r²SCAN+rVV10 run on bare TiN (100) substrate, surface Ti atom (bonded to H and 5 N; 0.1 Å below the adsorbate-free surface's top heavy atom) beside reacted SiH3Cl (split into SiH3 (on N and Ti) and Cl (on Ti)), adsorbed at a surface density of 0.86 × 10¹⁴ per cm² (remark: other products may be lower) finished: r(Ti-H) = 1.97 Å, length of the shortest titanium–nitrogen bond = 2.02 Å, longest Ti–N bond = 2.25 Å